| Crystal | Case | Method | Remark | Result |
|---|---|---|---|---|
| H-covered InN(000-1) | reaction AlCl3(g) + H* → AlCl2* + HCl(g) (exchange with a surface group; the molecule's Cl atom bonds to the surface group's H atom, and the rest of the molecule stays on the surface) at a surface N atom, H on three top atoms in four, 1.30 nm² cell | transition-state theory on rev-vdW-DF2//r2SCAN+rVV10 | not checked against measurements; the products lie above the transition state | log10 of the rate coefficient in s⁻¹ for crossing the barrier out of the adsorbed state at 400 °C -5.7; log10 of the rate coefficient in s⁻¹ for crossing the barrier out of the adsorbed state at 550 °C -2.1; log10 of the rate coefficient in s⁻¹ for crossing the barrier out of the adsorbed state at 700 °C 0.4 |
| hydroxylated monoclinic ZrO2(-111) surface with a bridging OH density of 4.5 nm⁻² | reaction O-H* + AlMe2Cl → O-AlMeCl* + CH4 (first ligand exchange), 1.33 nm² surface cell | transition-state theory on rev-vdW-DF2//r2SCAN+rVV10 | r2SCAN+rVV10 missed its lab check on barriers; a lower path may exist | log10 of the rate coefficient in s⁻¹ for crossing the barrier out of the adsorbed state at 100 °C 3.7; log10 of the rate coefficient in s⁻¹ for crossing the barrier out of the adsorbed state at 200 °C 5.5; log10 of the rate coefficient in s⁻¹ for crossing the barrier out of the adsorbed state at 300 °C 6.7; log10 of the rate coefficient in s⁻¹ for crossing the barrier out of the adsorbed state at 400 °C 7.5 |
| bare Rh(111) surface | reaction Et* → CH2=CH2* + H* (ligand's decomposition on a metal; following C2H6 → Et* + H), 0.99 nm² surface cell | transition-state theory on rev-vdW-DF2//r2SCAN+rVV10 | its electronic state is in doubt; r2SCAN+rVV10's magnetism here may be an artefact | log10(k/s⁻¹) at 100 °C 9.1; log10(k/s⁻¹) at 200 °C 9.9; log10(k/s⁻¹) at 300 °C 10.4; log10(k/s⁻¹) at 400 °C 10.7 |
| amorphous Si3N4 with 4.3 NH2 and 4.3 NH per nm² | etch step (*N)3SiF + HF(g) + HF(g) → (*N)2SiF2 + *NH + HF(g) (HF breaking the Si-N back bond, with a second HF as the proton's relay), at the Si that starts bonded to F at 1.61, N at 1.74, N at 1.74 and N at 1.75 Å, whose 1.74 Å bond breaks, 1.16 nm² cell | transition-state theory on rev-vdW-DF2//r2SCAN+rVV10 | r2SCAN+rVV10 missed its lab check on barriers; a barrierless path may exist; a higher saddle may lie on the way; a lower path may exist; a proton is already shared or passed in the adsorbed state; its edge-sharing tetrahedra may be unusually reactive; one patch of a glass that a learned potential made; one site of one small amorphous model; the surface is metastable, as it has a lower form | common logarithm of the rate coefficient in s⁻¹ for crossing the barrier from the adsorbed state at 25 °C -24.9; common logarithm of the rate coefficient in s⁻¹ for crossing the barrier from the adsorbed state at 250 °C -8.5; common logarithm of the rate coefficient in s⁻¹ for crossing the barrier from the adsorbed state at 600 °C 0.2 |